DFT-PBEsol gives CdSiN2 in R3m ((0001) plane strained biaxially by +1%) a lowest Γ-point phonon frequency excluding acoustic modes (imaginary reported as negative) of 116.7 cm^-1.
PET-OMAD-S+D3(BJ) (machine-learned potential) gives AlIn2B3N6 in P-6 a lowest Γ-point phonon frequency excluding acoustic modes (imaginary reported as negative) of -77.79 cm^-1.
PET-OMAD-S+D3(BJ) (machine-learned potential) gives SnCs2I6 double perovskite (+1% strain applied along the [001] axis) a lowest Γ-point phonon frequency excluding acoustic modes (imaginary reported as negative) of 10.54 cm^-1.
MACE-MPA-0 (machine-learned potential) gives Ga2InAlO6 in P-3m1 a lowest Γ-point phonon frequency excluding acoustic modes (imaginary reported as negative) of 96.55 cm^-1.
MACE-MPA-0 (machine-learned potential) gives GaIn2As2Sb in P-3m1 a lowest Γ-point phonon frequency excluding acoustic modes (imaginary reported as negative) of 50.57 cm^-1.
DFT-PBE predicts that Ge3Sb4 in Fd-3m has a lowest Γ-point phonon frequency excluding acoustic modes (imaginary reported as negative) of -43.45 cm^-1.
rev-vdW-DF2 predicts that brucite MgH2O2 (+6.75% [0001]/[1-100] shear strain) (remark: doubtful) has a lowest Γ-point phonon frequency excluding acoustic modes (imaginary reported as negative) of 224.6 cm^-1.
PET-OMat-S (machine-learned potential) gives Co2GeWO7 in Cm a lowest Γ-point phonon frequency excluding acoustic modes (imaginary reported as negative) of 16.26 cm^-1.
SevenNet-l3i5 (machine-learned potential) predicts that NbHf7C4 in R3m has a lowest Γ-point phonon frequency excluding acoustic modes (imaginary reported as negative) of 103.8 cm^-1.
rev-vdW-DF2 predicts that PdSeS in P21/c has a lowest Γ-point phonon frequency excluding acoustic modes (imaginary reported as negative) of 17.85 cm^-1.
DFT-PBEsol predicts that zinc-blende CuCl in F-43m (-1% uniaxial strain along [001]) has a lowest Γ-point phonon frequency excluding acoustic modes (imaginary reported as negative) of 164.5 cm^-1.
DFT-PBE predicts that HfGeO4 in P-4m2 has a lowest Γ-point phonon frequency excluding acoustic modes (imaginary reported as negative) of 30.61 cm^-1.
DFT-r2SCAN gives cubic SrSi2 a lowest Γ-point phonon frequency excluding acoustic modes (imaginary reported as negative) of 66.56 cm^-1.
GFN1-xTB (tight binding) gives Ge3C in Cm a lowest Γ-point phonon frequency excluding acoustic modes (imaginary reported as negative) of 40.05 cm^-1.
DFT-PBE gives Mg2HgSe3 in P-3m1 a lowest Γ-point phonon frequency excluding acoustic modes (imaginary reported as negative) of -43.15 cm^-1.
PET-OMat-S (machine-learned potential) predicts that AlGaN2 in P3m1 (-2.25% [0001] uniaxial strain, lateral dimensions fixed) has a lowest Γ-point phonon frequency excluding acoustic modes (imaginary reported as negative) of 183.4 cm^-1.